Simulation summary

Li2SeI6 (R-3) was studied in r²SCAN+rVV10, where its average electron effective mass equals 1.80 m_e. Within r²SCAN+rVV10, C14H16O3 (P2_1/m) is found to have an average electron effective mass of 12.00 m_e. CrSbSe3 (P21/m) was studied in r²SCAN+rVV10, where its average electron effective mass equals 0.58 m_e. Within DFT-r2SCAN, CsH3F4 (R-3c) is found to have an average electron effective mass of 0.55 m_e. Within r²SCAN+rVV10, C23H19N3S2 (C2) is found to have an average electron effective mass of 3.20 m_e. Within r²SCAN+rVV10, CmTe2O5Br (I4/mmm) is found to have an average electron effective mass of 0.71 m_e. C22H28CuN2O10 (P-1) was studied in r²SCAN+rVV10, where its average electron effective mass equals 29.00 m_e. Rb2Pu2ZrS6 (C2/m) was studied in r²SCAN+rVV10, where its average electron effective mass equals 34.00 m_e. SrZnOSe (P2_12_12_1) was studied in DFT-r2SCAN, where its average electron effective mass equals 0.26 m_e. NaCoSeS (R3m) was studied in DFT-r2SCAN, where its average electron effective mass equals 0.50 m_e. Within DFT-r2SCAN, Sr2BiCu3O6 (P4/mmm) is found to have an average electron effective mass of 1.00 m_e. Within r²SCAN+U, Ac2NiRhO6 (P21/c) is found to have an average electron effective mass of 15.00 m_e.